Computed values

r2SCAN on r2SCAN+rVV10 geometries run on bare (100) face of TiN, surface N atom (bonded to 5 Ti, and to Zr of the adsorbate; 0.1 Å above the adsorbate-free surface's top heavy atom) beside intact adsorbed ZrCl4, adsorbed at a surface density of 0.86 × 10¹⁴ per cm² finished: Bader effective charge of nitrogen in the ground state = -1.87 e, final-state partial charge on N from Bader analysis, including the charge of the core hole = -1.56 e